In2Te (P-3m1), (0001) facet, thickness t = 22.1 Å
functional: hybrid DFT (HSE06)
density of states within about 0.2 eV of the Fermi energy: 0.276 states/eV per atom